Calculated properties

Task: estimate the LC-ωPBE-D3(BJ)/SMD//B3LYP-D4 with no outer waters result for the exchange reaction HF + [NbF5(OH)]⁻ ⇌ H2O + [NbF6]⁻ in aq. solution (remark: not checked against measurements, and ωB97M-V/SMD's mean absolute error on binding constants is 8.1 log units).
Answer: decimal logarithm of the equilibrium constant K at 25 °C 7.3

Task: estimate the LC-ωPBE-D3(BJ)/SMD//B3LYP-D4 with no outer waters result for the reaction of [Ti(OH)4(H2O)2] with C3H7NO2 in water to give [Ti(C3H6NO2)(OH)3(H2O)] and 2 H2O (ligand, in any protonation state: L-alaninate) (remark: not checked against measurements, and ωB97M-V/SMD's mean absolute error on binding constants is 8.1 log units).
Answer: decimal logarithm of the equilibrium constant K at 25 °C 9.7

Q: What does r2SCAN-D4/SMD//B3LYP-D4 with no outer waters give for the solution equilibrium [Hf(OH)6]^2- + C6H8O7 <=> [Hf(C6H5O7)(OH)3]^2- + 3 H2O with water as the solvent (ligand, in any protonation state: citrate) (remark: not checked against measurements, and ωB97M-V/SMD's mean absolute error on binding constants is 8.1 log units)?
A: The decimal logarithm of the equilibrium constant K at 25 °C is 30.2.

Q: What does ωB97M-V/SMD//B3LYP-D4 with no outer waters give for the reaction of [Zr(OH)4(H2O)2] with C10H16N2O8 in water to give [Zr(C10H12N2O8)(H2O)2] and 4 H2O (ligand, in any protonation state: ethylenediaminetetraacetate) (remark: not checked against measurements, and ωB97M-V/SMD's mean absolute error on binding constants is 8.1 log units)?
A: The decimal logarithm of the equilibrium constant K at 25 °C is 35.8 and the standard-state reaction Gibbs free energy (25 °C) is -204.5 kJ/mol.

Task: estimate the LC-ωPBE-D3(BJ)/SMD//B3LYP-D4 with no outer waters result for the aqueous equilibrium [TeO(HO2)(OH)4]⁻ + H2O2 ⇌ [TeO(HO2)2(OH)3]⁻ + H2O (ligand, in any protonation state: peroxide) (remark: not checked against measurements, and ωB97M-V/SMD's mean absolute error on binding constants is 8.1 log units).
Answer: decimal logarithm of the equilibrium constant K at 25 °C -0.9

Task: estimate the PBE0-D3(BJ)/SMD//B3LYP-D4 with no outer waters result for the reaction [As(OH)3] + H4SiO4 ⇌ [As(H3SiO4)(OH)2] + H2O in aqueous solution (ligand, in any protonation state: silicate) (remark: not checked against measurements, and ωB97M-V/SMD's mean absolute error on binding constants is 8.1 log units).
Answer: decimal logarithm of the equilibrium constant K at 25 °C -1.1

Task: estimate the ωB97M-V/SMD//B3LYP-D4 with 12 explicit outer waters plus a DLPNO-CCSD(T) correction found without them result for the exchange reaction C2H5NO2 + [Ge(OH)5]⁻ ⇌ H2O + [Ge(C2H4NO2)(OH)4]⁻ in aq. solution (ligand, in any protonation state: glycinate) (remark: not checked against measurements, and ωB97M-V/SMD's mean absolute error on binding constants is 1.8 log units).
Answer: decimal logarithm of the equilibrium constant K at 25 °C 3.5

Q: What does ωB97M-V/SMD//B3LYP-D4 with 12 explicit outer waters give for the reaction of [Ti(OH)4(H2O)2] with C7H5NO4 in water to give [TiO(C7H3NO4)(H2O)3] and 2 H2O (ligand, in any protonation state: dipicolinate) (remark: not checked against measurements, and ωB97M-V/SMD's mean absolute error on binding constants is 1.8 log units)?
A: The decimal logarithm of the equilibrium constant K at 25 °C is 16.7 and the standard-state reaction Gibbs free energy (25 °C) is -95.5 kJ/mol.

Task: estimate the ωB97M-V/SMD//B3LYP-D4 with 12 explicit outer waters result for [Hf(OH)2(H2O)6]^2+ + NH3 <=> [Hf(NH3)(OH)2(H2O)5]^2+ + H2O (aqueous) (remark: not checked against measurements, and ωB97M-V/SMD's mean absolute error on binding constants is 1.8 log units).
Answer: decimal logarithm of the equilibrium constant K at 25 °C 4.6 and standard-state reaction Gibbs free energy (25 °C) -26.0 kJ/mol

Q: What does r2SCAN-D4/SMD//B3LYP-D4 with 12 explicit outer waters give for the reaction [Hf(OH)4(H2O)2] + C2H2O4 ⇌ [Hf(C2O4)(OH)2(H2O)3] + H2O in aqueous solution (ligand, in any protonation state: oxalate) (remark: not checked against measurements, and ωB97M-V/SMD's mean absolute error on binding constants is 1.8 log units)?
A: The decimal logarithm of the equilibrium constant K at 25 °C is 14.6.

Task: estimate the ωB97M-V/C-PCM//B3LYP-D4 with no outer waters result for the exchange reaction C2H5NO2 + [TeO(OH)5]⁻ ⇌ H2O + [TeO(C2H4NO2)(OH)4]⁻ in aq. solution (ligand, in any protonation state: glycinate) (remark: not checked against measurements, and ωB97M-V/SMD's mean absolute error on binding constants is 8.1 log units).
Answer: decimal logarithm of the equilibrium constant K at 25 °C -1.6

Task: estimate the DLPNO-CCSD(T)/CBS//B3LYP-D4 plus ωB97M-V/SMD solvation with no outer waters result for the reaction [MoO2(OH)2(H2O)] + C2H6O2 ⇌ [MoO2(C2H5O2)(OH)(H2O)] + H2O in aqueous solution (ligand, in any protonation state: ethylene glycol) (remark: not checked against measurements, and ωB97M-V/SMD's mean absolute error on binding constants is 8.1 log units).
Answer: decimal logarithm of the equilibrium constant K at 25 °C 3.0